| Formula | Symmetry | System | Theory | Remark | Result | lab value |
|---|---|---|---|---|---|---|
| BAl2N3 | Imm2, orthorhombic | - | r2SCAN+D3(BJ)-ATM | - | mean electronic relative permittivity 4.458; long-wavelength refractive index (mean over directions) 2.111 | - |
| KIF6 | R-3, rhombohedral | - | r2SCAN+D3(BJ)-ATM | - | volume 15.3 Å³/atom | - |
| CsBiS2 | R-3m, rhombohedral | - | TASK | - | calculated smallest direct gap 2.637 eV | CsBiS2 (β, CsSbS2 type, P21/c): band gap 1.43 eV |
| WRuRhPt | Pmmm, orthorhombic | - | GGA-PBEsol | - | lowest optical phonon at the zone centre (negative if imaginary) 66.13 cm⁻¹; electron-phonon coupling constant λ 0.540; electrons' mean free path at 300 K 4.713 nm | - |
| SrAl4O7 | C2/c | -1% biaxial strain in the (001) plane | GGA-PBEsol | - | lowest optical phonon at the zone centre (negative if imaginary) 92.53 cm⁻¹; mean electronic relative permittivity 2.849; long-wavelength refractive index (mean over directions) 1.688 | unstrained SrAl4O7 (C2/c): refractive index 1.64 (at 589 nm, greatest principal value) |
| CsMgSbBr6 | P312, trigonal | - | LDA | doubtful | electron effective mass 1.06 m_e | - |
| CaPdIn5 | P4/mmm | - | HSE06 | - | calculated band gap 0.00 eV | - |
| NaRa2O6Br | Fm-3m, cubic | - | GGA-PBEsol | - | calculated smallest direct gap 0.778 eV | - |
| Ti5Ga | Cmmm, orthorhombic | - | r²SCAN | - | volume 16.6 Å³/atom | - |
| Cd4HgSeTe4 | I-4, tetragonal | - | r²SCAN | - | lowest optical phonon at the zone centre (negative if imaginary) 32.09 cm⁻¹ | - |
| Y2HfP3 | P-3m1 | - | r2SCAN+SOC | - | volume 20.9 Å³/atom | - |
| Cd2Zn3Te5 | I-4m2, tetragonal | - | Stillinger-Weber (force field) | - | volume 30.5 Å³/atom | - |